Simulation summary

polar orthorhombic ZrO2 (space group Pca2_1) with 6.25% of the cations replaced by Mg and 6.25% by W, zero stress, single Zr28Mg2W2O64 SQS, single domain, axis 1 ∥ long axis, axis 3 ∥ P (fluorite reference); LDA (remark: not checked against measurements); piezo coefficient d33 -3.5 pm/V; piezo coefficient d31 -2.2 pm/V; piezo coefficient d32 -2.4 pm/V; piezo coefficient d15 -2.6 pm/V; piezo coefficient d24 9.8 pm/V; effective thin-film piezoelectric constant d33,f, clamped in plane, along c -5.04 pm/V